First-principles data

With rev-vdW-DF2//r2SCAN+rVV10, we obtain for a full inhibitor layer of methanethiol (bound by MeSH → CH3S* + ½ H2) on clean copper (111) surface (1.48 nm² cell, 6.1 molecules per nm²) (remark: r2SCAN+rVV10 missed its lab check on layers' densities and losses) a layer-averaged reaction energy per molecule of -1.02 eV and a ΔE for re-adding the most weakly bound molecule to the layer of -1.03 eV.
With HSE06 ΔSCF on r2SCAN+rVV10 geometries, we obtain for an O atom (in C4H10AlO; bonded to C and Al, and to Si of the surface) of reacted AlMe2(OiPr) (split into C4H10AlO (on Si) and CH3 (on Si)) on bare Si(100) in the p(2×2) buckled-dimer reconstruction (coverage 0.85 per nm²) (remark: not checked against measurements; other products may be lower) an O 1s binding energy shift relative to O bonded to C and Al in gas-phase AlMe2(OiPr) of 1.39 eV.